Computed values

Crystal  Symmetry  Case  Functional  Remark  Result
ThGe2 (001)  Cmcm, orthorhombic  9.9 Å thin film  PET-MAD-S 1.6 (machine-learned potential)  -  surface energy σ 0.99 J/m²
RuNiAl2 (110)  P4/mmm, tetragonal  6.3 Å thin film  PBE  -  density of states within about 0.2 eV of the Fermi energy 0.484 states/eV per atom
Nb4SiTe4  Pbam, orthorhombic  free-standing 2D crystal, 1L  optB88-vdW  -  conduction band minimum below the vacuum level 4.94 eV
Sb2Cl3I3  P31m  sheet, 1 layer  rSCAN  doubtful  ionization potential (IP) 7.23 eV
Ga5As3Sb2  Cm  neutral As vacancy (site 3 of 3), 30-atom cell  r²SCAN  -  average nearest-neighbor outward relaxation at the defect site -0.632 Å; maximum host-atom displacement 2.418 Å
Sc2TaNbO8  P1, triclinic  -  PBEsol  -  calculated bandgap energy 2.75 eV
ZrNCl  -  Se substituting for Cl in a sheet, 1 in 8  PBEsol  -  substitution energy 2.90 eV
NiAl  R-3m  Pt substituting for Ni, under +1.6% of biaxial strain in the (0001) plane ({111} on the underlying cubic axes), 1 in 16  MACE-MPA-0 (machine-learned potential)  -  substitution energy -0.95 eV